Simulation summary

Formula	Space group	System	Method	Result
EuIn₂IrSn₂	Cmcm	-	PBE+U	lattice parameter along the a axis 4.549 Å; unit-cell edge length b 17.61 Å; length of lattice vector c 7.397 Å
LaYO₃ (lanthanum yttrium oxide)	P3m1	-1.2% (0001) biaxial strain	GGA-PBEsol	lattice parameter along the a axis 3.734 Å; length of lattice vector c 5.998 Å; density 6.324 g/cm^3; mean NN distance 2.302 Å; lattice strain perpendicular to the (0001) planes 1.440 %
Al₂BiLuO₆	Fm3̄m	at 6 GPa	GGA-PBEsol	lattice parameter along the a axis 7.333 Å; density 8.993 g/cm^3; mean NN distance 1.985 Å; shortest Al–neighbor distance in the first coordination shell 1.833 Å; maximum first-shell Al–neighbour separation r_max 1.833 Å; ΔV/V0 -2.628 %
CoLi₂Mg	P4̄2m	-	GGA-PBE	lattice parameter along the a axis 5.923 Å; length of lattice vector c 7.014 Å